Simulation summary

crystal, case, method, remark, maximum cross-section σ_max of the 1st of 3 O K-edge absorption peaks [Mb], O K-edge absorption cross section at the 2nd of 3 peaks [Mb], O K-edge NEXAFS cross section at the 3rd of 3 maxima [Mb]
amorphous indium gallium zinc oxide with an atomic ratio of In:Ga:Zn = 2:1:3, "O atom (neighbours Ga at 1.84 Å (which has 4 O), In at 2.08 Å (6 O), In at 2.17 Å (6 O)), quenched, defect-free, sample ID 6, 1 eV broadening applied, energy calibrant: measured ZnO peak", r2SCAN with a full core hole, not checked against measurements; a learned potential made the glass, 1.23, 0.86, 0.44